Computed values

| Formula | Space group | Case | Method | Result |
|---|---|---|---|---|
| Ga<sub>5</sub>Al<sub>2</sub>P<sub>4</sub>As<sub>3</sub> | R3m | - | hybrid DFT (HSE06) | conduction-band effective mass 0.36 m_0 |
| Sc<sub>2</sub>AlN<sub>3</sub> | C2/m | +2.25% shear, axes [010] and [100] | DFT (PBEsol) | energy difference ΔE with respect to the unstrained lattice 2.335 meV per atom; τ 3.240 GPa |